We ran WC on L12 Fe₃Ni (under uniaxial strain of +1% in the [001] direction) and found that its computed bandgap is 0.0 eV.

We ran PBE on MoWO₅ (space group No. 107) and found that its heat of formation is -1.9 eV/atom.